1. TaTiSi2 (space group Cmmm), -3% biaxial strain in the (001) plane, other dimensions held: PBEsol density of states within about 0.2 eV of the Fermi level 0.508 states/eV per atom, energy relative to the unstrained cell 30.97 meV/atom, mean in-plane stress, positive in tension -11.58 GPa
2. monoclinic tantalum tungsten nitride TaW2N3 (space group Cm): optB88-vdW density of states within about 0.2 eV of the Fermi level 0.445 states/eV per atom